Task: estimate the DFT (LDA) result for Ti2MoZr6N3 (C2/m).
Answer: density of states within about 0.4 eV of the Fermi level 0.771 states/eV per atom

As measured, unstrained Mg3N2 (anti-bixbyite, Ia-3) has a band gap of 2.8 eV.
Q: What does hybrid DFT (HSE06) give for magnesium nitride (No. 194) (-2.25% biaxial strain in the (0001) plane)?
A: The calculated smallest direct gap is 2.610 eV, the energy relative to the unstrained cell is 12.48 meV/atom and the mean in-plane stress, positive in tension is -7.468 GPa.

Task: estimate the DFT-PBEsol result for AgAuTe₂ (No. 156).
Answer: volume 29.3 Å³ per atom

Q: What does DFT (LDA) give for ordered HfIn₀.₅Ga₀.₅ (No. 123)?
A: The density of states within about 0.2 eV of the Fermi level is 0.694 states/eV per atom.

Q: What does r2SCAN+D4 give for ordered Ga₀.₅Al₀.₅P₀.₂₅As₀.₇₅ (No. 42) (-0.75% biaxial strain in the (001) plane)?
A: The calculated smallest direct gap is 1.814 eV.

Experimentally, BAs (zincblende, F-43m) has a band gap of 1.82 eV.
Task: estimate the B3PW91 result for boron arsenide (No. 166).
Answer: calculated band gap 1.36 eV

Q: What does DFT (LDA) give for ordered Cs₁.₅Rb₀.₅S (No. 115)?
A: The volume is 39.5 Å³ per atom.

Q: What does DFT-PBEsol give for NaGaAsH (No. 156)?
A: The lowest optical phonon at the zone centre (negative if imaginary) is 107.0 cm⁻¹.

Task: estimate the DFT-PBEsol result for γ'-MoC (P63/mmc) (at 12 GPa).
Answer: density of states within about 0.2 eV of the Fermi level 0.338 states/eV per atom

Task: estimate the SCAN result for aluminum niobate (No. 65) (-1.5% uniaxial strain along [100]).
Answer: volume 10.1 Å³ per atom

Q: What does PET-OMat-S (machine-learned potential) give for BaSrBiI (R3m)?
A: The lowest optical phonon at the zone centre (negative if imaginary) is 41.41 cm⁻¹.

Task: estimate the DFT-PBEsol result for InGaAl3As5 (R3m).
Answer: energy of formation -0.35 eV per atom

Task: estimate the DD-RSH-CAM result for ScMoN₃ (No. 40) (+4.5% biaxial strain in the (100) plane).
Answer: calculated band gap 2.14 eV

Q: What does PET-OMAD-S+D3(BJ) (machine-learned potential) give for BeHg₄S₅ (No. 82)?
A: The volume is 21.7 Å³ per atom.

Task: estimate the LDA (VWN) result for Sc₃PdAl₃Si₂ (No. 189).
Answer: density of states within about 0.2 eV of the Fermi level 0.429 states/eV per atom

Q: What does BEEF-vdW give for ordered HgBr₁.₅I₀.₅ (No. 8) (at 1 GPa) (remark: without LO-TO splitting)?
A: The top optical phonon is 223 cm⁻¹.